Simulation summary

[r2SCAN] Nb2TiVO8 (Imm2, #44): energy of formation = -2.94 eV/atom
[PBEsol] K3NbO2SeS (Cm, #8): energy of formation = -1.73 eV/atom